{"compound": "tetragonal Au3Mn2Si", "space_group": "P4/nmm", "method": "DFT (r2SCAN)", "remark": "the magnetic order is undecided", "net spin moment [μB per atom]": 0.00}
{"compound": "monoclinic ZnCu2SiSeS3", "space_group": "Cm", "method": "DFT (r2SCAN)", "net spin moment [μB per atom]": 0.00}
{"compound": "orthorhombic Zn2OCN2", "space_group": "Pmn21", "method": "r2SCAN+rVV10", "net spin moment [μB per atom]": 0.00}
{"compound": "cubic Ni24Fe3Ge4Sb", "space_group": "Pm-3m", "method": "DFT (r2SCAN)", "net spin moment [μB per atom]": 0.60}
{"compound": "tetragonal MoSc2N", "space_group": "P4/mmm", "method": "DFT (r2SCAN)", "net spin moment [μB per atom]": 0.00}
{"compound": "tetragonal TaYF8", "space_group": "P422", "method": "r2SCAN+rVV10", "net spin moment [μB per atom]": 0.00}
{"compound": "orthorhombic RhLaS3", "space_group": "Pnma", "method": "DFT (r2SCAN)", "net spin moment [μB per atom]": 0.00}
{"compound": "hexagonal Mo2N3", "space_group": "P63/mmc", "method": "DFT (r2SCAN)", "net spin moment [μB per atom]": 0.00}
{"compound": "orthorhombic Ce2LaH6", "space_group": "Immm", "method": "DFT (r2SCAN)", "net spin moment [μB per atom]": 0.00}
{"compound": "monoclinic HfC2O6", "space_group": "P21/c", "method": "r2SCAN+rVV10", "net spin moment [μB per atom]": 0.00}
{"compound": "trigonal AlInO", "space_group": "P3", "method": "DFT (r2SCAN)", "net spin moment [μB per atom]": 0.00}
{"compound": "monoclinic RuIn2O6", "space_group": "P2/c", "method": "DFT (r2SCAN)", "net spin moment [μB per atom]": 0.00}
{"compound": "orthorhombic Mo3LaN5", "space_group": "Cmcm", "method": "DFT (r2SCAN)", "net spin moment [μB per atom]": 0.00}
{"compound": "orthorhombic ZrC2N4", "space_group": "Pbcn", "method": "r2SCAN+rVV10", "net spin moment [μB per atom]": 0.00}
{"compound": "ZnInTe", "space_group": "P-4m2", "method": "r2SCAN+rVV10", "net spin moment [μB per atom]": 0.00}
{"compound": "monoclinic RuBaF5", "space_group": "P21/c", "method": "DFT (r2SCAN)", "remark": "the magnetic order is undecided", "net spin moment [μB per atom]": 0.14}
{"compound": "trigonal SnBa2GeO6", "space_group": "P-3m1", "method": "DFT (r2SCAN)", "net spin moment [μB per atom]": 0.00}
{"compound": "PdSnGe", "space_group": "Pmn21", "method": "DFT (r2SCAN)", "net spin moment [μB per atom]": 0.00}
{"compound": "hexagonal CrTiB4", "space_group": "P6/mmm", "method": "DFT (r2SCAN)", "net spin moment [μB per atom]": 0.33}
{"compound": "orthorhombic Na2SiO3", "space_group": "Cmc21", "method": "SCAN", "net spin moment [μB per atom]": 0.00}
{"compound": "YCo(BO3)2", "space_group": "C2/c", "method": "r2SCAN+U", "net spin moment [μB per atom]": 0.00}
{"compound": "HfOs", "space_group": "Pm-3m", "method": "SCAN", "net spin moment [μB per atom]": 0.00}
{"compound": "orthorhombic MoCu2O6", "space_group": "Pbcn", "method": "DFT (r2SCAN)", "net spin moment [μB per atom]": 0.00}
{"compound": "monoclinic Sn2C", "space_group": "C2/m", "method": "DFT (r2SCAN)", "net spin moment [μB per atom]": 0.00}
{"compound": "rhombohedral ZrSc3N", "space_group": "R3m", "method": "DFT (r2SCAN)", "remark": "the magnetic order is undecided", "net spin moment [μB per atom]": 0.01}
{"compound": "orthorhombic ordered Sb2Se2.5S0.5", "space_group": "Pmn21", "method": "r2SCAN+rVV10", "net spin moment [μB per atom]": 0.00}
{"compound": "orthorhombic Ga2BeSiN4", "space_group": "Pna21", "method": "DFT (r2SCAN)", "net spin moment [μB per atom]": 0.00}
{"compound": "MnIr2O5", "space_group": "P42/mnm", "method": "r2SCAN+U", "net spin moment [μB per atom]": 0.39}
{"compound": "orthorhombic NbZr2YO8", "space_group": "Fmm2", "method": "DFT (r2SCAN)", "net spin moment [μB per atom]": 0.00}
{"compound": "triclinic GaGeCO6", "space_group": "P-1", "method": "r2SCAN+rVV10", "remark": "the magnetic order is undecided", "net spin moment [μB per atom]": 0.06}
{"compound": "LaGeO2(PO4)", "space_group": "Pc", "method": "r2SCAN+rVV10", "net spin moment [μB per atom]": 0.00}
{"compound": "rhombohedral AlNiCo3Si3", "space_group": "R3", "method": "DFT (r2SCAN)", "net spin moment [μB per atom]": 0.00}